crystal & symmetry & case & functional & remark & result \\
\hline
monoclinic Nb2ZrO6F2 & Cm, No. 8 & - & r²SCAN+rVV10 & - & minimum optical vibrational frequency 92 cm⁻¹; highest phonon frequency at Γ with the non-analytical term correction 960 cm⁻¹ \\
hexagonal PbICl & P-62m, No. 189 & - & r²SCAN+rVV10 & - & mass density 6.91 g cm⁻³; energy above the convex hull of competing phases 28 meV atom⁻¹; atomization energy per atom 3.03 eV/atom \\
tetragonal Al2IrMn & I4/mmm, No. 139 & - & r2SCAN & - & maximum on-site magnetic moment 3.33 μB; volume magnetization μ_0M 0.00 T; Fermi-level spin polarization magnitude 0.0 %; E(lowest non-FM order) − E(FM) -215 meV per magnetic atom \\
PdSn & Pnma & - & r2SCAN & - & mass density 9.60 g cm⁻³; energy above the convex hull of competing phases -45 meV atom⁻¹; atomization energy per atom 4.19 eV/atom; DOS at the Fermi level 0.25 per eV per atom \\
rhombohedral Sn5Nb3Cs2I & R-3m, No. 166 & - & r2SCAN & - & spin polarization of the current (negative for minority spin) 0.0 %; highest Drude plasma frequency along any direction 3.90 eV; ρλ product 31.1 10⁻¹⁶ Ω m²; best-axis resistivity scaling figure of merit ρ_0 × λ 20.7 10⁻¹⁶ Ω m²; rms Fermi velocity 6.20 10⁵ m/s \\
sulvanite-type TaCu3Se4 & - & temperature: 300, bands: hse06, doping: 19 & Boltzmann transport with scattering in proportion to the density of states (r²SCAN's bands fitted to HSE06's, without spin-orbit coupling) & - & S (n_e = 10¹⁹ cm⁻³, T = 300 K, τ⁻¹ ∝ DOS) -368 μV/K; thermoelectric power for 10¹⁹ holes/cm³ at room temperature in the DOS scattering model 324 μV/K \\
monoclinic Sn2ScRbO6 & C2/m, No. 12 & - & r²SCAN+rVV10 & - & mass density 5.16 g cm⁻³; atomization energy per atom 5.32 eV/atom \\
triclinic NaKB2O4 & P1, No. 1 & - & r2SCAN & without LO-TO splitting & highest Γ-point phonon frequency 1560 cm⁻¹ \\